{"compound": "rhombohedral ordered HgTe₀.₂₅Se₀.₇₅", "space_group": "R3m", "method": "r2SCAN+rVV10", "density [g/cm³]": 7.97, "energy above competing phases [meV/atom]": 30, "cohesive energy [eV/atom]": 1.90, "states at Fermi level [per eV per atom]": 0.03}
{"compound": "α-quartz-type FePO4", "space_group": "P3121", "method": "r2SCAN meta-GGA", "density [g/cm³]": 3.01, "energy above competing phases [meV/atom]": 10, "cohesive energy [eV/atom]": 5.34, "experiment": "density = 3.02 g/cm³ (α, trigonal)"}
{"compound": "monoclinic RhTa₅", "space_group": "C2/m", "method": "r2SCAN+rVV10", "density [g/cm³]": 16.36, "energy above competing phases [meV/atom]": -2, "cohesive energy [eV/atom]": 8.17, "states at Fermi level [per eV per atom]": 0.54}
{"compound": "Fe5Al6", "space_group": "I4/mmm", "method": "r2SCAN meta-GGA", "density [g/cm³]": 5.42, "energy above competing phases [meV/atom]": 53, "cohesive energy [eV/atom]": 4.28, "states at Fermi level [per eV per atom]": 0.36}
{"compound": "hexagonal Os₃Mn", "space_group": "P6₃/mmc", "method": "r2SCAN meta-GGA", "density [g/cm³]": 19.08, "energy above competing phases [meV/atom]": 88, "cohesive energy [eV/atom]": 6.80, "states at Fermi level [per eV per atom]": 0.89}
{"compound": "trigonal Mg₂BaSb₂", "space_group": "P3̄m1", "method": "r2SCAN+rVV10", "density [g/cm³]": 4.44, "energy above competing phases [meV/atom]": -112, "cohesive energy [eV/atom]": 3.25, "experiment": "density = 4.47 g/cm³ (Al2CaSi2 type, X-ray density)"}
{"compound": "monoclinic Cd₂MoO₇Se", "space_group": "P2₁", "method": "r2SCAN meta-GGA", "density [g/cm³]": 4.87, "energy above competing phases [meV/atom]": 12, "cohesive energy [eV/atom]": 4.30}
{"compound": "rhombohedral Al₇Pd₂Th₃", "space_group": "R3̄m", "method": "r2SCAN meta-GGA", "density [g/cm³]": 7.66, "energy above competing phases [meV/atom]": 7, "cohesive energy [eV/atom]": 4.96, "states at Fermi level [per eV per atom]": 0.43}
{"compound": "cubic PrLa₆Te₈", "space_group": "Fm3̄m", "method": "r2SCAN+rVV10", "density [g/cm³]": 6.20, "energy above competing phases [meV/atom]": 1, "states at Fermi level [per eV per atom]": 0.53}
{"compound": "MgZrF6", "space_group": "P312", "method": "r2SCAN meta-GGA", "density [g/cm³]": 2.94, "energy above competing phases [meV/atom]": 142, "cohesive energy [eV/atom]": 5.40}
{"compound": "orthorhombic Nb₂TaLi", "space_group": "Cmmm", "method": "r2SCAN meta-GGA", "density [g/cm³]": 8.52, "energy above competing phases [meV/atom]": 171, "cohesive energy [eV/atom]": 5.43, "states at Fermi level [per eV per atom]": 0.77}
{"compound": "VCrAlC", "space_group": "P-3m1", "method": "r2SCAN meta-GGA", "density [g/cm³]": 5.07, "energy above competing phases [meV/atom]": 73, "states at Fermi level [per eV per atom]": 0.66}
{"compound": "trigonal ZrY₂N₃", "space_group": "P3̄m1", "method": "r2SCAN meta-GGA", "density [g/cm³]": 6.33, "energy above competing phases [meV/atom]": 6, "cohesive energy [eV/atom]": 6.69, "states at Fermi level [per eV per atom]": 0.18}
{"compound": "tetragonal VHfSi", "space_group": "I4/mmm", "method": "r2SCAN meta-GGA", "density [g/cm³]": 8.95, "energy above competing phases [meV/atom]": 18, "cohesive energy [eV/atom]": 6.00, "states at Fermi level [per eV per atom]": 0.41}
{"compound": "tetragonal Ga₂Ir₂Y", "space_group": "P4/nmm", "method": "r2SCAN meta-GGA", "density [g/cm³]": 11.34, "energy above competing phases [meV/atom]": 5, "cohesive energy [eV/atom]": 5.62, "states at Fermi level [per eV per atom]": 0.40}
{"compound": "monoclinic Ti₃PbO₇", "space_group": "P2₁/m", "method": "r2SCAN meta-GGA", "density [g/cm³]": 5.74, "energy above competing phases [meV/atom]": -8, "cohesive energy [eV/atom]": 6.32, "experiment": "density = 5790 kg/m³ (monoclinic)"}